[TASK] W on Ga's site near the interface of amorphous HfO2 on amorphous InGa3Zn2O8, 0.9 Å into the amorphous InGa3Zn2O8 from interface 2, at a site bonded to 4 O (remark: one site in one model; the glass itself may hold the carrier; includes a wider rearrangement of the stack; not converged with the cell's size): (+3/+2) charge transition level above the a-InGa3Zn2O8 VBM = 2.05 eV